{"compound": "GeMgSr(100) surface", "space_group": "No. 62", "system": "film 15.5 angstroms in thickness", "method": "SevenNet-0+D3(BJ) (machine-learned potential)", "surface energy [J/m2]": 0.96}
{"compound": "HfTi2V2N5", "space_group": "I4/mmm", "system": "(110) surface, 8.5 Å film", "method": "DFT (r2SCAN)", "surface energy [J/m2]": 1.30}
{"compound": "NbPd7(100) surface", "space_group": "No. 139", "system": "film 7.8 angstroms in thickness", "method": "hybrid DFT (HSE06)", "remark": "doubtful: it includes the strain energy of another functional's geometry", "surface energy [J/m2]": 1.74}
{"compound": "AgAlSe4Zn2(100) surface", "space_group": "No. 121", "system": "film 8.6 angstroms in thickness", "method": "vdW-DF-cx", "remark": "doubtful: it includes the strain energy of another functional's geometry", "surface energy [J/m2]": 0.82}
{"compound": "Rh7Pt2", "space_group": "P-31m", "system": "(0001) surface, 6.6 Å film", "method": "mBEEF", "remark": "doubtful: it includes the strain energy of another functional's geometry", "surface energy [J/m2]": 2.20}
{"compound": "O6PtSrW(11-20) surface", "space_group": "No. 149", "system": "film 7.9 angstroms in thickness", "method": "DFT-PBEsol", "remark": "doubtful: a missing or small moment may come from starting with too little spin, or none", "surface energy [J/m2]": 1.18}
{"compound": "Ga2InP2Sb(010) surface", "space_group": "No. 8", "system": "film 4.1 angstroms in thickness", "method": "sX-LDA", "remark": "doubtful: it includes the strain energy of another functional's geometry", "surface energy [J/m2]": 0.60}
{"compound": "CsIF", "space_group": "I4/mmm", "system": "(001) surface, 10.5 Å film", "method": "CHGNet 0.3.0+D3(BJ) (machine-learned potential)", "surface energy [J/m2]": 0.44}